DFT results

Q: What does transition-state theory on HSE06-D3(BJ)//r2SCAN+rVV10 give for the reaction Si-O-H* + HfCl4 → Si-O-HfCl3* + HCl (next cycle's ligand exchange; following O-H* + SiCl4 → O-SiCl3* + HCl and then O-SiCl3* + H2O → O-SiCl2(OH)* + HCl and then O-SiCl2(OH)* + H2O → O-SiCl(OH)2* + HCl and then O-SiCl(OH)2* + H2O → O-Si(OH)3* + HCl; the grafted Si is bonded to one O of the surface) on low-cristobalite SiO2(101) with 4.9 single silanol groups per square nanometre (1.63 nm² cell) (remark: r2SCAN+rVV10 missed its lab check on barriers)?
A: The log10 k_ads→TS (k in s⁻¹) at 100 °C is 1.9, the log10 k_ads→TS (k in s⁻¹) at 200 °C is 4.2, the log10 k_ads→TS (k in s⁻¹) at 300 °C is 5.7 and the log10 k_ads→TS (k in s⁻¹) at 400 °C is 6.8.

Task: estimate the transition-state theory on r2SCAN+rVV10 result for the reaction Si-H* + GaMe3 → Si-GaMe2* + CH4 (ligand exchange on a hydrogen-ended surface) on H/Si0.5Ge0.5(100)-(2×1) with 1 H on every dimer atom (1.22 nm² cell) (remark: not checked against measurements; one random arrangement of the alloy).
Answer: log10 k_ads→TS (k in s⁻¹) at 300 °C 3.2 and log10 k_ads→TS (k in s⁻¹) at 400 °C 4.5

Task: estimate the transition-state theory on ωB97M-V//r2SCAN+rVV10 result for the etch step (*Si)GeHF2 → *SiF + GeHF(g) (GeHF leaving) on Si(111):H with one H per top Si (1.15 nm² cell) (remark: r2SCAN+rVV10 missed its lab check on barriers).
Answer: log10 of the barrier-crossing rate constant in s⁻¹ at 25 °C -9.0, log10 of the barrier-crossing rate constant in s⁻¹ at 250 °C 0.4 and log10 of the barrier-crossing rate constant in s⁻¹ at 600 °C 5.5

Q: What does transition-state theory on r2SCAN+rVV10 give for the etch step *RhF2 + *F → RhF3(g) (the Rh is an adatom, and takes F from the terrace) on Rh(111) with 1.0×10¹⁴ F/cm² on its terrace (0.99 nm² cell) (remark: not checked against measurements; a higher saddle may lie on the way; r2SCAN+rVV10's magnetism here may be an artefact; the products lie above the transition state)?
A: The log10 of the barrier-crossing rate constant in s⁻¹ at 25 °C is 5.7, the log10 of the barrier-crossing rate constant in s⁻¹ at 250 °C is 8.9 and the log10 of the barrier-crossing rate constant in s⁻¹ at 600 °C is 10.6.

Task: estimate the transition-state theory on HSE06-D3(BJ)//r2SCAN+rVV10 result for the reaction Bi (adatom) + As (top layer) → Bi (top layer) + As (adatom) (an adatom's exchange into the top layer) on clean Si(001)-2×1, with its top layer of As (2.36 nm² cell) (remark: not checked against measurements; its electronic state is in doubt).
Answer: log₁₀ of the first-order rate constant for barrier crossing at 400 °C, in s⁻¹ 0.2, log₁₀ of the first-order rate constant for barrier crossing at 600 °C, in s⁻¹ 3.1, log₁₀ of the first-order rate constant for barrier crossing at 800 °C, in s⁻¹ 5.0 and log₁₀ of the first-order rate constant for barrier crossing at 1000 °C, in s⁻¹ 6.3

Q: What does transition-state theory on rev-vdW-DF2//r2SCAN+rVV10 give for the reaction Ge (adatom) + Al (top layer) → Ge (top layer) + Al (adatom) (an adatom's exchange into the top layer) on adsorbate-free AlN(11-20) (1.07 nm² cell) (remark: not checked against measurements; a higher saddle may lie on the way)?
A: The log₁₀ of the first-order rate constant for barrier crossing at 1100 °C, in s⁻¹ is 3.9, the log₁₀ of the first-order rate constant for barrier crossing at 1350 °C, in s⁻¹ is 5.4 and the log₁₀ of the first-order rate constant for barrier crossing at 1600 °C, in s⁻¹ is 6.4.

Q: What does transition-state theory on ωB97M-V//r2SCAN+rVV10 give for the reaction N-Hf(NEtMe)3* + N2H4 → N-Hf(NEtMe)2(NHNH2)* + HNEtMe (co-reactant's ligand exchange; following N-H* + Hf(NEtMe)4 → N-Hf(NEtMe)3* + HNEtMe; the grafted Hf is bonded to one NH and one NH2 of the surface) on β-Si3N4 (0001) surface with NH2 and NH densities of 6.0 and 6.0 nm⁻², respectively (1.50 nm² cell) (remark: r2SCAN+rVV10 missed its lab check on barriers; a higher saddle may lie on the way)?
A: The log10 k_ads→TS (k in s⁻¹) at 100 °C is -0.9, the log10 k_ads→TS (k in s⁻¹) at 200 °C is 2.1, the log10 k_ads→TS (k in s⁻¹) at 300 °C is 4.1 and the log10 k_ads→TS (k in s⁻¹) at 400 °C is 5.4.